Calculated properties

Formula; Space group; Functional; Formation energy per atom [eV per atom]
PbMg2IBr5; No. 6; PBEsol+D3(BJ); -1.72